{"formula": "C₅H₁₆CdCl₂O₉P₂", "sg": "P1̄, #2", "xc": "r2SCAN+rVV10", "number of electrons in occupied 3p states per P atom": 1.3, "centroid of the occupied P 3p PDOS (E_VBM = 0) [eV]": -5.30, "number of electrons in occupied 2p states per O atom": 5.0, "centroid of the occupied O 2p PDOS (E_VBM = 0) [eV]": -3.00, "number of electrons in occupied 3p states per Cl atom": 5.1, "centroid of the occupied Cl 3p PDOS (E_VBM = 0) [eV]": -2.18}
{"formula": "Nd12Re5C15", "sg": "P-62m", "xc": "r2SCAN meta-GGA", "number of electrons in occupied 5d states per Nd atom": 2.0, "neodymium 5d band centre (filled states only, Fermi level at zero) [eV]": -3.00, "number of electrons in occupied 5d states per Re atom": 5.6, "rhenium 5d band centre (filled states only, Fermi level at zero) [eV]": -3.45, "number of electrons in occupied 2p states per C atom": 3.2, "carbon 2p band centre (filled states only, Fermi level at zero) [eV]": -3.69}
{"formula": "Gd1 Na1 Te4", "sg": "P4/nbm, #125", "xc": "r2SCAN+rVV10", "electron band mass [m_e]": 0.76}
{"formula": "Y2P", "sg": "R-3m", "xc": "r2SCAN+rVV10", "E_f [eV/atom]": -1.19}
{"formula": "C2 Ge1 Nb3", "sg": "P6₃/mmc, #194", "xc": "r2SCAN meta-GGA", "E_f [eV/atom]": -0.59}
{"formula": "Hf2 Sb3 Zr3", "sg": "P6₃/mcm, #193", "xc": "r2SCAN meta-GGA", "cell volume per atom [Å3/atom]": 22.2}
{"formula": "Fe5GaP", "sg": "P4/mmm", "xc": "r2SCAN meta-GGA", "number of electrons in occupied 3d states per Fe atom": 6.8, "iron 3d band centre (filled states only, Fermi level at zero) [eV]": -2.84, "number of electrons in occupied 4s states per Ga atom": 1.3, "gallium 4s band centre (filled states only, Fermi level at zero) [eV]": -7.98, "number of electrons in occupied 4p states per Ga atom": 2.8, "gallium 4p band centre (filled states only, Fermi level at zero) [eV]": -4.06}
{"formula": "Cl6 In1 Sn1 Tl1", "sg": "P312, #149", "xc": "r2SCAN+rVV10", "E_f [eV/atom]": -1.29}